Calculated properties

With PBEsol, we obtain for VSnO4 (I41md) (spins 90° spiral) a density of states within about 0.4 eV of the Fermi energy of 0.409 states/eV per atom, a largest single-site spin moment (m_max) of 0.904 μ_B and an energy relative to the ferromagnetically initialized solution of 47.19 meV per V atom.
With HSE06, we obtain for PdPt2Ni8 (C2/m) a density of states within about 0.4 eV of the Fermi energy of 0.333 states/eV per atom, a spin polarisation near the Fermi level of -36.71 % and a largest single-site spin moment (m_max) of 1.155 μ_B.